Computed values

When gaseous ZrCl4(NH3) (name: amminetetrachlorozirconium) is calculated with PBE0-D3(BJ)//ωB97X-D3(BJ) (remark: not checked against measurements), the vertical ionisation energy (VIE) is 10.69 eV, the ionization energy (adiabatic) is 9.81 eV, the electron affinity (vertical) is 0.75 eV, the adiabatic electron affinity is 1.23 eV and the E(neutral) − E(anion) at the anion's equilibrium geometry is 1.71 eV.